Simulation summary

When the recoil ejection of Cl from the surface of Si(100)-(2×1):Cl with one Cl per dimer Si atom (kick along the outward normal to the Cl atom, which has 1 Cl-Si bond to the surface and is outermost, 1.18 nm² cell at 0 K) is calculated with r2SCAN molecular dynamics (remark: not checked against measurements), the estimated outward translational energy of the desorbed Cl atom after a recoil of 5.107 eV is 0.16 eV and the estimated outward translational energy of the desorbed Cl atom after a recoil of 5.99 eV is 1.26 eV.